Calculated properties

Compound	Case	Functional	Remark	Result
GeHF2-GeH3 + CH3COOOH reaction (aqueous Ge-Ge oxidation, cluster model of Ge)	stepwise oxidation mechanism, 3 additional explicit waters, etchant concentration 1 mol/L	LC-ωPBE-D3(BJ)/SMD//B3LYP-D4	this method missed its lab check; ωB97M-V's barriers for Ge and SiGe are far above those from measured etch rates	effective activation Gibbs energy at 25 °C (maximum rise above the lowest preceding minimum, reactants included) 137.4 kJ mol⁻¹; common logarithm of the transition-state theory (TST) rate per bond per second in 1 molar etchant at 25 °C -11.3
aqueous-phase reaction of F⁻ with SiH(OH)2–OSiH3 (HSQ cluster model) that breaks the Si–O bond	3 additional explicit H₂O, etchant at 1 mol L⁻¹, associative reaction path	ωB97M-V/SMD//B3LYP-D4	this method missed its lab check	effective activation Gibbs energy at 25 °C (maximum rise above the lowest preceding minimum, reactants included) 53.4 kJ mol⁻¹; common logarithm of the transition-state theory (TST) rate per bond per second in 1 molar etchant at 25 °C 3.4; log10 of the dilute-limit bimolecular TST rate constant per bond in M⁻¹ s⁻¹ at 25 °C 3.4
the aqueous oxidation of the Si-H bond of SiH-H on an edge of a ten-atom cage cut from silicon and capped with H, as on a (100) face (a cluster model of silicon) by H2O2	3 further explicit waters, etchant at 1 mol/L, multistep oxidation	ωB97M-V/SMD//B3LYP-D4	this method missed its lab check	effective activation Gibbs energy at 25 °C (maximum rise above the lowest preceding minimum, reactants included) 137.2 kJ mol⁻¹; common logarithm of the transition-state theory (TST) rate per bond per second in 1 molar etchant at 25 °C -11.2; log10 of the dilute-limit bimolecular TST rate constant per bond in M⁻¹ s⁻¹ at 25 °C -11.2
Sn-O bond-breaking step in wet etching of a tin-oxo resist by aqueous HCl (cluster model Sn(OH)3-OSn(OH)2CH3)	pathway with the new ligand coordinating to the metal first, 3 additional explicit waters, preformed etchant complex at 1 mol/L	PBE0-D3(BJ)/SMD//B3LYP-D4	this method missed its lab check; the metal has fewer neighbors than in many solids, so may react far more easily than its film; the metal may hold too few waters; ωB97M-V's barriers on metals are below measured ones; forms with a further bridge, which can be much lower, were left out	effective activation Gibbs energy at 25 °C (maximum rise above the lowest preceding minimum, reactants included) 26.5 kJ mol⁻¹; base-10 logarithm of the per-bond Eyring rate in s⁻¹ at 25 °C and a pre-associated etchant concentration of 1 mol L⁻¹ 8.1
NH3-mediated Si–O bond scission in the SiO2 model cluster Si(OSiH3)(OH)2-OSiH3 in water	extra explicit waters: 3, etchant: 1 M, mechanism: associative, path: alternative to the lowest found	LC-ωPBE-D3(BJ)/SMD//B3LYP-D4	this method missed its lab check	effective activation Gibbs energy at 25 °C (maximum rise above the lowest preceding minimum, reactants included) 123.6 kJ mol⁻¹
the aqueous cleavage of the Ga-Sb bond of GaCl2(H2O)-SbH2 (a cluster model of GaSb) by HCl	3 further explicit waters, etchant at 1 mol/L, its parts already together, a path on which the metal first binds the new group	ωB97M-V/SMD//B3LYP-D4	this method missed its lab check; the metal has fewer neighbors than in many solids, so may react far more easily than its film; the metal may hold too few waters; ωB97M-V's barriers on metals are below measured ones	effective activation Gibbs energy at 25 °C (maximum rise above the lowest preceding minimum, reactants included) 70.4 kJ mol⁻¹; base-10 logarithm of the per-bond Eyring rate in s⁻¹ at 25 °C and a pre-associated etchant concentration of 1 mol L⁻¹ 0.5
oxidative attack of peracetic acid on the Si–Ge bond of SiHF2–GeH3 (a cluster mimicking SiGe) in aqueous medium	stepwise oxidation mechanism, 3 additional explicit waters, etchant concentration 1 mol/L	r2SCAN-D4/SMD//B3LYP-D4	this method missed its lab check; ωB97M-V's barriers for Ge and SiGe are far above those from measured etch rates	effective activation Gibbs energy at 25 °C (maximum rise above the lowest preceding minimum, reactants included) 24.5 kJ mol⁻¹; common logarithm of the transition-state theory (TST) rate per bond per second in 1 molar etchant at 25 °C 8.5
Si–C bond cleavage in the SiC or SiCO cluster model Si(CH2SiH3)2F-CH2SiH3 by HF2⁻ in aqueous solution	extra explicit waters: 3, etchant: 1 M, mechanism: associative, path: alternative to the lowest found	ωB97M-V/C-PCM//B3LYP-D4	this method missed its lab check	effective activation Gibbs energy at 25 °C (maximum rise above the lowest preceding minimum, reactants included) 164.9 kJ mol⁻¹
aqueous cleavage of the Hf-O bond of Hf(OH)3-OZr(OH)3 (a cluster model of doped or mixed HfO2) by acid hydrolysis with H3O⁺	reactants plus 3 explicit H2O, etchant conc. 1 M, hydrolysis route	ωB97M-V/SMD//B3LYP-D4	this method missed its lab check; the metal has fewer neighbors than in many solids, so may react far more easily than its film; the metal may hold too few waters; ωB97M-V's barriers on metals are below measured ones; forms with a further bridge, which can be much lower, were left out	effective activation Gibbs energy at 25 °C (maximum rise above the lowest preceding minimum, reactants included) 60.0 kJ mol⁻¹; common logarithm of the transition-state theory (TST) rate per bond per second in 1 molar etchant at 25 °C 2.3
the aqueous cleavage of the Ge-O bond of GeCl3-OGeH3 (a cluster model of GeO2) by H2O2 (keeping its O-O bond)	3 further explicit waters, etchant at 1 mol/L, associative path	r2SCAN-D4/SMD//B3LYP-D4	this method missed its lab check	effective activation Gibbs energy at 25 °C (maximum rise above the lowest preceding minimum, reactants included) 45.9 kJ mol⁻¹; common logarithm of the transition-state theory (TST) rate per bond per second in 1 molar etchant at 25 °C 4.8
the aqueous cleavage of the Si-Si bond of Si(SiH3)(OH)2-SiH3 (a cluster model of silicon) by water (helped by HF)	3 further explicit waters, etchant at 1 mol/L, direct path with no adduct	PBE0-D3(BJ)/SMD//B3LYP-D4	this method missed its lab check	effective activation Gibbs energy at 25 °C (maximum rise above the lowest preceding minimum, reactants included) 95.5 kJ mol⁻¹; common logarithm of the transition-state theory (TST) rate per bond per second in 1 molar etchant at 25 °C -3.9
HF-mediated Si–O bond scission in the SiO2 model cluster SiF3-OSi(OH)2F in water	3 additional explicit H₂O, etchant at 1 mol L⁻¹, associative reaction path	ωB97M-V/SMD//B3LYP-D4	this method missed its lab check	effective activation Gibbs energy at 25 °C (maximum rise above the lowest preceding minimum, reactants included) 21.4 kJ mol⁻¹; common logarithm of the transition-state theory (TST) rate per bond per second in 1 molar etchant at 25 °C 9.0; log10 of the dilute-limit bimolecular TST rate constant per bond in M⁻¹ s⁻¹ at 25 °C 9.0